DFT results

Cs6 I4 Se1 (R3̄c) by TDDFT on the F centre (PBE0, in an embedded cluster) => TDDFT mean energy of the F-centre absorption band 1.51 eV, TDDFT transition energy of the lowest F-center sub-band 1.32 eV, splitting of the F-center band components at the TD-DFT level 0.44 eV